Computed values

substitutional H_O in an a-HfO2/a-SiO2 stack between TiN(001) electrodes with an O excess of 1.7 nm⁻², 2.1 Å from the electrode surface plane at interface 2 (a-SiO2), coordinated by 1 Si + 1 Ti, 8.6×10¹³ cm⁻² by HSE06 (remark: one site in one model; not checked against measurements) => defect formation energy at the electrode Fermi level, referenced to H2 and O2 molecules 4.30 eV
Mg_Hf in the Mo(110)/m-HfO2(010)/Mo(110) stack, 2.8 angstrom from the electrode's outer atomic plane at interface no. 1, bonding partners 1 Mo and 5 O, 9.4×10¹³ per square centimetre by HSE06 (remark: one site in one model; includes another atom's leaving its site; a hybrid's energy for a metal is a doubtful reference; not checked against measurements) => ΔHf at the metal electrode's Fermi level, hcp Mg and hcp Hf references 1.17 eV
Si_Ti in a stack of (010)-oriented m-HfO2 between (001)-oriented TiN electrodes with an O excess of 7.5 nm⁻², interface 1, first electrode layer from the oxide, 5 nitrogen and 1 oxygen neighbours, N = 9.4×10¹³ cm⁻² by HSE06 (remark: one site in one model; far spins add noise; a hybrid's energy for a metal is a doubtful reference; not checked against measurements) => formation energy at the electrode Fermi level, referenced to Si and hcp Ti 2.78 eV
extra B atom at an interstitial site in an Ru(0001)/a-Al2O3/Ru(0001) sandwich, at interface 1, 1.5 Å away from the last atomic plane of the electrode, 10.5×10¹³ cm⁻² by HSE06 (remark: one site in one model; run without spin; not checked against measurements) => formation energy at the electrode's Fermi level (against α-rhombohedral B) -1.44 eV